First-principles data

Q: What does DFT-r2SCAN give for ZnPdO3 in R-3?
A: The energy offset between the first and second valence bands is 0.17 eV.

Task: estimate the DFT-r2SCAN result for β-protactinium trihydride.
Answer: volume scaling exponent of the magnetic moment 2.07 and bulk modulus (K) 102 GPa